tetragonal Fe₂CoPt₂ in #107 by PET-OMat-S (machine-learned potential) (remark: without LO-TO splitting) -> highest zone-center phonon 263 cm⁻¹
Mn6PbGe in P4/mmm by MS2 (remark: not the ground state; doubtful: it includes the strain energy of another functional's geometry) -> formation energy 0.13 eV per atom
Li2PdO2 in C2 by PBE -> density 4.681 g/cm³, mean distance to the nearest neighbour 1.987 Å, lattice constant a 4.865 Å, lattice constant b 9.529 Å, lattice constant c 4.826 Å, β of the conventional cell 105.0 °; vs measured: Li2PdO2 (Li2CuO2 type, Immm): density = 4.85 g/cm³ (single crystal, X-ray density, single-crystal X-ray diffraction)
IrNiGeSi in Pmc21, -1.5% uniaxial strain along [010] by BLYP -> density of states within about 0.2 eV of the Fermi level 0.329 states/eV per atom
orthorhombic Pb₃SnTi₂O₉ in #65 by revPBE (remark: doubtful) -> hole mass (harmonic mean over directions) 0.555 m_e
EuTiO3 in Pm-3m, +1% biaxial strain in the (001) plane by PBEsol -> largest spin moment on one atom 6.494 μB, energy relative to the unstrained cell 2.621 meV/atom, mean in-plane stress, positive in tension 3.866 GPa
orthorhombic KAlSTe in #25 by r2SCAN -> lattice constant a 3.895 Å, lattice constant b 4.246 Å, lattice constant c 7.778 Å, density 2.914 g/cm³, mean distance to the nearest neighbour 2.585 Å
monoclinic Mo₄SSe₇ in #6, (001) plane strained biaxially by -0.75% by HSE06@PBE -> theoretical band gap 1.29 eV
tetragonal BaHfZn₂ in #123, under uniaxial strain of +1% in the [110] direction by PBEsol -> density of states within about 0.2 eV of the Fermi level 0.646 states/eV per atom, mean Fermi velocity 4.058 10⁵ m/s, energy relative to the unstrained cell 0.680 meV/atom, uniaxial stress, positive in tension 0.845 GPa
Pb3ZrTi2O9 in Cmmm by LDA (remark: doubtful: it includes the strain energy of another functional's geometry) -> formation energy -2.70 eV per atom
rhombohedral Sn₂Si₅C₂Ge₅ in #160, under uniaxial strain of +1% in the [0001] direction by r2SCAN -> density of states within about 0.4 eV of the Fermi level 0.098 states/eV per atom
beta-indium monoselenide by PET-OMat-S+D3(BJ) (machine-learned potential) -> shear modulus (Hill average) 14.26 GPa, Young's modulus (Hill average) 36.53 GPa, elastic constant C11 61.25 GPa, elastic constant C12 22.18 GPa, elastic constant C13 13.06 GPa, elastic constant C33 39.57 GPa
rhombohedral TiIrO₃ in #161 by SevenNet-l3i5 (machine-learned potential) -> elastic constant C11 229.1 GPa, elastic constant C12 315.2 GPa, elastic constant C13 251.3 GPa, elastic constant C33 364.0 GPa, elastic constant C44 -24.89 GPa
tetragonal Ge₃C in #115 by PBEsol -> volume 16.8 Å³ per atom
tetragonal Mg₂SnSiN₄ in #82 by PBE -> static dielectric constant 9.7
tetragonal InGaP₂ in #115, constrained to the InGaAs₂ lattice by MACE-MPA-0 (machine-learned potential) -> bulk modulus 40 GPa